First-principles data

Formula, Space group, System, Theory, Result, lab value
MnNi3Zn2, P-3m1, -, DFT (PBEsol), length of lattice vector a 4.021 Å; length of lattice vector c 9.855 Å; crystal density 8.707 g/cm3; average nearest-neighbor distance 2.454 Å; closest atom–atom distance 2.443 Å, -
Pb5S3SeTe, Imm2, -, r2SCAN meta-GGA, length of lattice vector a 4.321 Å; cell length b 6.167 Å; length of lattice vector c 21.66 Å; crystal density 7.703 g/cm3; average nearest-neighbor distance 3.002 Å; closest atom–atom distance 2.948 Å, -
YGa2ScN4, Pmm2, -, HSE06 hybrid DFT, length of lattice vector a 3.392 Å; cell length b 6.813 Å; length of lattice vector c 4.741 Å; crystal density 4.991 g/cm3; average nearest-neighbor distance 2.036 Å; mean Sc–neighbor distance (4 nearest neighbors) 2.082 Å, -
Y2V2O7, Fd-3m, "Ru substituting for V, 1 in 8", r2SCAN meta-GGA, length of lattice vector a 10.02 Å; average distance from the dopant site to its 6 nearest neighbors 1.990 Å; relative change in volume per atom 0.616 %, -
La10O3Sn4, I4/mmm, "bismuth substituting for tin (9-fold site), 1 in 8", r2SCAN meta-GGA, length of lattice vector a 5.007 Å; length of lattice vector c 37.30 Å; average distance from the dopant site to its 9 nearest neighbors 3.519 Å; relative change in volume per atom 0.086 %, -
BeLiN, P21/c, -, HSE06 hybrid DFT, length of lattice vector a 4.508 Å; cell length b 4.710 Å; length of lattice vector c 5.763 Å, -
Se2Si, Ibam, "tin substituting for silicon, 6.25% Sn", HSE06+D3, length of lattice vector a 5.909 Å; cell length b 10.42 Å; length of lattice vector c 5.907 Å; average distance from the dopant site to its 4 nearest neighbors 2.513 Å; relative change in volume per atom 1.225 %, -
CoGeTi, Cmc21, -, r2SCAN meta-GGA, length of lattice vector a 3.969 Å; cell length b 6.875 Å; length of lattice vector c 6.079 Å; crystal density 7.184 g/cm3; average nearest-neighbor distance 2.412 Å; mean Ti–neighbor distance (14 nearest neighbors) 2.807 Å, -
MnFe9Co2, P4/mmm, -, r2SCAN meta-GGA, length of lattice vector a 4.041 Å; length of lattice vector c 8.667 Å, -
double perovskite GeLa2MgO6, -, "tin substituting for magnesium, 1 in 4", HSE06 hybrid DFT, length of lattice vector a 5.632 Å; length of lattice vector c 13.38 Å; average distance from the dopant site to its 6 nearest neighbors 2.292 Å; relative change in volume per atom 5.000 %, -
CuK4O2RbSe, P4/mmm, -, DFT (PBEsol), length of lattice vector a 5.239 Å; length of lattice vector c 9.017 Å, -
MgO4Os, -, "(010)-oriented film, about 13 Å thick ({110} on the underlying tetragonal axes)", DFT (PBEsol), length of lattice vector a 3.127 Å; cell length b 6.399 Å; average nearest-neighbor distance 1.904 Å; thickness between the outermost atoms 12.31 Å, -
O4PtSn, I41md, -, r2SCAN meta-GGA, length of lattice vector a 6.564 Å; length of lattice vector c 6.400 Å, -
Al2MnTi, P4/mmm, -, r2SCAN meta-GGA, length of lattice vector a 2.780 Å; length of lattice vector c 7.829 Å; crystal density 4.304 g/cm3; average nearest-neighbor distance 2.704 Å; closest atom–atom distance 2.679 Å, -
BaCuSn, P4/nmm, "lanthanum substituting for barium, 1 in 8", r2SCAN meta-GGA, length of lattice vector a 4.731 Å; length of lattice vector c 7.624 Å; average distance from the dopant site to its 10 nearest neighbors 3.358 Å; relative change in volume per atom -1.618 %, -
Nb5V, C2/m, -, DFT (PBEsol), length of lattice vector a 4.593 Å; cell length b 13.59 Å; length of lattice vector c 3.230 Å, -
GeSi6, I41/amd, "arsenic substituting for silicon (site 2 of 3), 1.67% As", r2SCAN meta-GGA, length of lattice vector a 3.872 Å; length of lattice vector c 38.26 Å; average distance from the dopant site to its 4 nearest neighbors 2.431 Å; relative change in volume per atom -0.017 %, -
Sr4CdInSn2, Pmm2, -, r2SCAN meta-GGA, length of lattice vector a 4.739 Å; cell length b 4.888 Å; length of lattice vector c 12.29 Å; crystal density 4.755 g/cm3; average nearest-neighbor distance 3.230 Å; mean Sn–neighbor distance (2 nearest neighbors) 2.955 Å, -
AgO6Sr2W, C2/m, -, r2SCAN meta-GGA, length of lattice vector a 10.24 Å; cell length b 5.562 Å; length of lattice vector c 5.637 Å, -
Cu2O3Sr, Cmmm, "bromine substituting for oxygen (6-fold site), 1 in 18", r2SCAN meta-GGA, length of lattice vector a 3.988 Å; cell length b 11.68 Å; length of lattice vector c 3.609 Å; average distance from the dopant site to its 2 nearest neighbors 2.265 Å; relative change in volume per atom 6.184 %, -
B2 AlNi, Pm-3m, "beryllium substituting for nickel, 1 in 16", r2SCAN meta-GGA, length of lattice vector a 2.863 Å; average distance from the dopant site to its 8 nearest neighbors 2.496 Å; relative change in volume per atom -0.088 %, -
β-Ti3Au, Pm-3n, "Cr substituting for Au, 1 in 8", r2SCAN meta-GGA, length of lattice vector a 5.073 Å; average distance from the dopant site to its 12 nearest neighbors 2.769 Å; relative change in volume per atom -0.661 %, -
CuKMgS2, P-1, "arsenic substituting for sulfur, 1 in 12", HSE06 hybrid DFT, length of lattice vector a 7.181 Å; cell length b 5.538 Å; length of lattice vector c 6.376 Å; d_avg (doped site to nearest atom) 2.277 Å; relative change in volume per atom 0.260 %, -
C2N3Nb4W, P3m1, "fluorine substituting for carbon (site 1 of 2), 1 in 8", r2SCAN meta-GGA, length of lattice vector a 2.966 Å; length of lattice vector c 14.44 Å; average distance from the dopant site to its 6 nearest neighbors 2.320 Å; relative change in volume per atom 0.268 %, -
Ti4CuGa5, P4/m, -, r2SCAN meta-GGA, length of lattice vector a 6.215 Å; length of lattice vector c 3.902 Å; crystal density 6.651 g/cm3; average nearest-neighbor distance 2.708 Å; closest atom–atom distance 2.683 Å, -
SrZn5, P6/mmm, -, r2SCAN meta-GGA, length of lattice vector a 5.474 Å; length of lattice vector c 4.207 Å, "a = 5.549, c = 4.283 Å (D2d)"
Ge2SSe3, Cm, "arsenic substituting for selenium (site 3 of 3), 5.56% As", r2SCAN+D3(BJ), length of lattice vector a 10.97 Å; cell length b 6.064 Å; length of lattice vector c 6.094 Å; average distance from the dopant site to its 2 nearest neighbors 2.431 Å; relative change in volume per atom -0.456 %, -
PdRuZr2, P4/mmm, -, r2SCAN meta-GGA, length of lattice vector a 3.254 Å; length of lattice vector c 6.778 Å, -
Al2CuIr, Cmme, "germanium substituting for aluminum (14-fold site), 1 in 24", r2SCAN meta-GGA, length of lattice vector a 5.086 Å; cell length b 8.040 Å; length of lattice vector c 5.214 Å; average distance from the dopant site to its 14 nearest neighbors 2.771 Å; relative change in volume per atom 0.284 %, -
AuCu9Pd2, P4/mmm, "cadmium substituting for copper (site 2 of 4), 1 in 36", r2SCAN meta-GGA, length of lattice vector a 3.717 Å; length of lattice vector c 11.07 Å; average distance from the dopant site to its 12 nearest neighbors 2.685 Å; relative change in volume per atom 1.288 %, -
TaW2, I4/mmm, -, r2SCAN meta-GGA, length of lattice vector a 3.198 Å; length of lattice vector c 9.658 Å, -
AuPSr, I-4m2, -, r2SCAN meta-GGA, length of lattice vector a 4.320 Å; length of lattice vector c 14.98 Å, -